Calculated properties

1. non-crystalline Al2O3 with 7.2 surface OH groups per square nanometer, Mo(CO)6 adsorbed on a full inhibitor layer of ethanethiol (bound by EtSH + OH* → C2H5S* + H2O; 4.5 per nm²), less one molecule per cell,, in-plane cell area 1.11 nm²: transition-state theory on ωB97M-V//r2SCAN+rVV10 (remark: not checked against measurements; one patch of a glass that a learned potential made; the slab has a lower form; with estimated vibrations) Arrhenius activation energy for molecular desorption (250 °C) 0.64 eV, 150 °C rate constant for desorption as the intact molecule, as log10(k/s⁻¹) 8.8, 250 °C rate constant for desorption as the intact molecule, as log10(k/s⁻¹) 10.3, 350 °C rate constant for desorption as the intact molecule, as log10(k/s⁻¹) 11.2
2. α-cristobalite SiO2(101) with 4.9 single silanols per nm², band of the antisymmetric deformation of CH3 bonded to C (4 modes per cell) at the reacting site after the step O-H* + Hf(MeCp)2Me(OMe) → O-Hf(MeCp)2(OMe)* + CH4, 1.6 nm² cell: r2SCAN+rVV10 (remark: such values missed their lab check in r2SCAN+rVV10; the product may have lower forms) harmonic wave number of the lowest-energy mode in the band 1462 cm⁻¹, harmonic vibrational frequency of the band's highest mode 1496 cm⁻¹
3. N–Zn pair (neutral atoms, isolated), lowest-energy state found, with respect to the isolated atoms: scalar-relativistic LDA (remark: not checked against measurements) interaction potential at an internuclear distance of 0.4 Å 836.8 eV, interaction potential at an internuclear distance of 0.45 Å 584.8 eV, interaction potential at an internuclear distance of 0.5 Å 415.1 eV, interaction potential at an internuclear distance of 0.6 Å 221.3 eV, interaction potential at an internuclear distance of 0.7 Å 126.2 eV, interaction potential at an internuclear distance of 0.8 Å 75.32 eV
4. the reaction Al(CH3)Cl* → Al(CH3)* + Cl* on Mo(111): optB88-vdW//rev-vdW-DF2 (remark: the same calculation in rev-vdW-DF2 missed its lab check) activation barrier relative to the adsorbed reactant 0.19 eV
5. reaction Ru(Me-amd)2(CO)2(g) + 2/5 (CH3)3CNH2(g) → Ru(s) + 16/5 CH3NHCHCH2(g) + 2 CO(g) + 3/5 N2(g), Me-amd: N,N'-dimethylacetamidinate: r2SCAN+rVV10//rev-vdW-DF2 (remark: this method missed its lab check, putting depositions too far uphill) reaction energy from total electronic energies 4.21 eV, Gibbs free energy of reaction at 200 °C and 1 bar partial pressure of each gas 0.81 eV, Gibbs free energy of reaction at 300 °C and 1 bar partial pressure of each gas 0.16 eV, Gibbs free energy of reaction at 400 °C and 1 bar partial pressure of each gas -0.49 eV
6. splitting of adsorbed Si2Cl6 into adsorbed SiCl2SiCl3 and one chlorine adatom on the silicon-terminated (210) face of TiSi (axis lengths b < c < a): harmonic transition-state theory on RPBE//rev-vdW-DF2 (remark: DFT didn't follow the whole path; the saddle is mainly another motion than the bond's breaking) log10 of the reverse reaction rate per site in s⁻¹ at unit coverages and 300 °C -4.1, log10 of the reactive sticking probability at 300 °C -12.6
7. bare Ir(111), surface Ir atom (bonded to H and 9 Ir; level with the adsorbate-free surface's top heavy atom; one of 2 alike) beside reacted Si2H6 (split into H2Si2 (on Ir) and 4 × H (on Ir)), coverage 0.98 per nm²: PBEsol ΔSCF on r2SCAN+rVV10 geometries (remark: its lab check passed, but had no case like this; other products may be lower) binding energy E_b of the iridium 4f7/2 level with respect to the Fermi energy after calibration to one experimental line 60.36 eV, E_B(Ir 4f7/2) − E_B(substrate Ir 4f7/2) -0.45 eV
8. reaction AlH(Cp)* → Al(Cp)* + H* on Al-terminated γ-TiAl(110): RPBE//rev-vdW-DF2 activation barrier relative to the adsorbed reactant 0.51 eV